Computed values

When the gas-phase dissociative electron attachment e⁻ + SnMe3(OPh) → SnMe3⁻ + OPh is calculated with r2SCAN-D4//ωB97X-D3(BJ) (remark: not checked against measurements), the thermochemical threshold energy at 0 K is 1.24 eV.